Calculated properties

Zn₂(BO₃)(OH) (space group P2₁, #4) by DFT (r2SCAN) => band gap pressure coefficient 58.5 meV/GPa, theoretical hydrostatic deformation potential of the gap (dE_g/dlnV) -1.14 eV, theoretical dE_g^dir/d ln V -1.58 eV, inverse volume compressibility 19.5 GPa
MnCu₇Al₄ (space group P-1, #2) by DFT (r2SCAN) => formation energy per atom -0.18 eV per atom
CaPd₄ (space group I4/m, #87) by DFT (r2SCAN) => ε_2 at 3 eV excluding the intraband (Drude) term 12, ε_2 at 5 eV excluding the intraband (Drude) term 5.0
Na₂AgPuBr₈ (space group P2/m, #10) by r2SCAN+rVV10 => shortest Ag–Br bond length 2.57 Å, shortest Pu–Br bond length 2.74 Å, shortest Na–Br bond length 2.86 Å